Computed values

According to r²SCAN, the Cl-Si pair (Cl_O–Si_Zr) in monoclinic ZrO2 (charge state +1, at the O site coordinated by 3 Zr at 2.05–2.16 Å) (remark: such values missed their lab check, which had only other elements) has an initial-state Zr 3d core-level binding-energy shift relative to the perfect crystal (single atom 3.2 Å from the defect center, lower value of the 2 inequivalent sites at that distance) of 0.22 eV, an initial-state chemical shift of the zirconium 3d binding energy, referenced to the perfect lattice, for the atom with the higher value of 2 distinct kinds lying 3.2 Å from the centre of the defect of 0.29 eV, an initial-state ΔBE(Zr 3d) vs. defect-free crystal (single atom at r = 3.3 Å from defect center) of 0.04 eV, an initial-state ΔBE(Zr 3d) vs. defect-free crystal (single atom at r = 3.5 Å from defect center) of 0.23 eV and an initial-state ΔBE(Zr 3d) vs. defect-free crystal (single atom at r = 4.0 Å from defect center) of 0.12 eV.